Computed values

diamond cubic silicon in Fd-3m, #227, Pt on a lattice site next to an O interstitial defect, charge -1, spin 1/2, about Cs symmetry, nucleus: Pt with 4 Si at 2.29 to 2.34 Å, part of the defect and with the most spin by PBEsol on HSE06 geometries (remark: not a gapped ground state in this method; sensitive to the k-mesh) => spin-up minus spin-down electron count in the atom's Voronoi cell 0.104 electrons